Simulation summary

When ordered Ta₁.₅Nb₁.₅S₂O₂ (#6) is calculated with GGA-PBE, the mean shortest distance from Nb to any other atom is 2.174 Å and the mean shortest distance from Ta to any other atom is 2.127 Å.